- Al2O3(0001) (α phase, clean surface), ordered monolayer of the phosphonic acid C2H7O3P (R-PO(OH)2 → RPO3H* + H*, R = ethyl, H* on a surface anion), 5.11 molecules/nm², 1 per cell: BEEF-vdW on rev-vdW-DF2 geometries (remark: not checked against measurements; protons moved, so the layer isn't quite the equation's product; includes a rearrangement of the surface) per-molecule reaction energy ΔEr (from the uncoated surface and gaseous reactant, ΔEr < 0 favorable) -2.91 eV
- bare Cu(100) substrate, ordered monolayer of the phosphonic acid C12H27O3P (R-PO(OH)2 → RPO3H* + ½ H2, R = dodecyl), 4.51 molecules/nm², 2 per cell: rev-vdW-DF2 (remark: not checked against measurements) per-molecule reaction energy ΔEr (from the uncoated surface and gaseous reactant, ΔEr < 0 favorable) -2.68 eV, monolayer formation energy per unit area from the uncoated surface and the gas (negative if favourable) -12.1 eV/nm², bare-surface work function Φ0 4.81 eV
- HfO2(-111) (monoclinic, clean surface), ordered monolayer of the phosphonic acid C11H25O3P (R-PO(OH)2 → RPO3H* + H*, R = undecyl, H* on a surface anion), 4.58 molecules/nm², 2 per cell: r²SCAN+rVV10 on rev-vdW-DF2 geometries (remark: not checked against measurements; a proton has passed between the heads, so the equation gives their average form) per-molecule reaction energy ΔEr (from the uncoated surface and gaseous reactant, ΔEr < 0 favorable) -3.74 eV
- bare W(110) substrate, ordered monolayer of the phosphonic acid C10H6F17O3P (R-PO(OH)2 → RPO3* + H2, R = 1H,1H,2H,2H-perfluorodecyl), 3.54 molecules/nm², 1 per cell: rev-vdW-DF2 (remark: not checked against measurements) per-molecule reaction energy ΔEr (from the uncoated surface and gaseous reactant, ΔEr < 0 favorable) -3.94 eV, monolayer formation energy per unit area from the uncoated surface and the gas (negative if favourable) -14.0 eV/nm², bare-surface work function Φ0 5.07 eV